DFT-r2SCAN run on YPt3Al9 (space group R32) finished: formation enthalpy = -0.89 eV/atom
DFT-r2SCAN run on Co8Pt3 (space group C2/m) finished: formation enthalpy = -0.07 eV/atom
r²SCAN+rVV10 run on TaAt4 (space group C2/m) finished: formation enthalpy = -0.24 eV/atom
r²SCAN+rVV10 run on Cr2Cu2As3O (space group P4/nmm) finished: formation enthalpy = -0.44 eV/atom